Computed values

We ran GGA-PBE on Mo3WSi8 (Immm) and found that its electronic density of states near the Fermi level (within about 0.4 eV) is 0.130 states/eV per atom.
When a two-dimensional structure of trigonal ZrSeTe (P3m1, trigonal) (3 monolayers) is calculated with vdW-DF-C09, the cleaving energy is 0.45 J m⁻².